Calculated properties

| Formula | Space group | Functional | Remark | Energy of mixing ΔE$_{mix}$ (reference states: YSc$_{2}$InN and YSc$_{2}$InP, both in space group P4/mmm) [meV/atom] |
|---|---|---|---|---|
| In$_{2}$NPSc$_{4}$Y$_{2}$ | I4/mmm | SevenNet-l3i5 (machine-learned potential) | doubtful: the cell and its end members may not have kept one structure | -61.27 |